Computed values

When Al$_7$Cu$_2$Y$_2$Eu in R$\bar{3}$m is calculated with DFT-r2SCAN, the zz component of the Cu electric-field-gradient tensor in its principal axis system is -0.58 ×10²¹ V/m², the asymmetry parameter η of the Cu EFG tensor is 0.04, the Cu quadrupolar coupling constant C$_Q$ (absolute value) is 3.06 MHz and the frequency of the uppermost Cu NQR line is 1.53 MHz.

We ran DFT-r2SCAN on barium cerium(IV) phosphate in C2 and found that its zz component of the Ba electric-field-gradient tensor in its principal axis system is -9.58 ×10²¹ V/m², its asymmetry parameter η of the Ba EFG tensor is 0.01, its Ba quadrupolar coupling constant C$_Q$ (absolute value) is 54.7 MHz, its frequency of the uppermost Ba NQR line is 27.3 MHz, its zz component of the Ce electric-field-gradient tensor in its principal axis system is -19.7 ×10²¹ V/m² and its asymmetry parameter η of the Ce EFG tensor is 0.14.

We ran r2SCAN+rVV10 on HgAgCsSe$_2$ in Cmme and found that its zz component of the Cs electric-field-gradient tensor in its principal axis system is 0.28 ×10²¹ V/m², its asymmetry parameter η of the Cs EFG tensor is 0.55, its Cs quadrupolar coupling constant C$_Q$ (absolute value) is 0.023 MHz, its frequency of the uppermost Cs NQR line is 0.005 MHz, its zz component of the Ag electric-field-gradient tensor in its principal axis system is -22.9 ×10²¹ V/m² and its asymmetry parameter η of the Ag EFG tensor is 0.25.

When MgGeI$_4$ in C2/m is calculated with r2SCAN+rVV10, the zz component of the Mg electric-field-gradient tensor in its principal axis system is 0.031 ×10²¹ V/m², the asymmetry parameter η of the Mg EFG tensor is 0.39, the Mg quadrupolar coupling constant C$_Q$ (absolute value) is 0.151 MHz, the frequency of the uppermost Mg NQR line is 0.044 MHz, the zz component of the Ge electric-field-gradient tensor in its principal axis system is -0.27 ×10²¹ V/m² and the asymmetry parameter η of the Ge EFG tensor is 0.69.

We ran DFT-r2SCAN on AlRh$_{12}$Fe$_3$ in P4/mmm and found that its zz component of the Al electric-field-gradient tensor in its principal axis system is -0.07 ×10²¹ V/m², its asymmetry parameter η of the Al EFG tensor is 0.00, its Al quadrupolar coupling constant C$_Q$ (absolute value) is 0.253 MHz and its frequency of the uppermost Al NQR line is 0.076 MHz.

We ran DFT-r2SCAN on HfTaC in P3m1 and found that its zz component of the Hf electric-field-gradient tensor in its principal axis system is -3.45 ×10²¹ V/m², its asymmetry parameter η of the Hf EFG tensor is 0.00, its Hf quadrupolar coupling constant C$_Q$ (absolute value) is 281 MHz, its frequency of the uppermost Hf NQR line is 60.2 MHz, its zz component of the Ta electric-field-gradient tensor in its principal axis system is -4.02 ×10²¹ V/m² and its asymmetry parameter η of the Ta EFG tensor is 0.00.

We ran DFT-r2SCAN on Ga$_2$In$_2$Ag in Ibam and found that its zz component of the Ga electric-field-gradient tensor in its principal axis system is -1.74 ×10²¹ V/m², its asymmetry parameter η of the Ga EFG tensor is 0.25, its Ga quadrupolar coupling constant C$_Q$ (absolute value) is 7.18 MHz and its frequency of the uppermost Ga NQR line is 3.63 MHz.

When polydymite (trinickel tetrasulfide) is calculated with DFT-r2SCAN, the zz component of the S electric-field-gradient tensor in its principal axis system is 0.28 ×10²¹ V/m², the asymmetry parameter η of the S EFG tensor is 0.00, the S quadrupolar coupling constant C$_Q$ (absolute value) is 0.471 MHz and the frequency of the uppermost S NQR line is 0.235 MHz.